compound, theory, remark, result
amorphous Fe62B31C7, r2SCAN, a learned potential made the glass, Young modulus 188.083 GPa
amorphous Fe65Zr15B11C9, r2SCAN, a learned potential made the glass; the density missed its lab check, Young modulus 133.378 GPa; mean coordination by solid-angle shells 11.682; mean bond length by solid-angle shells 2.578 Å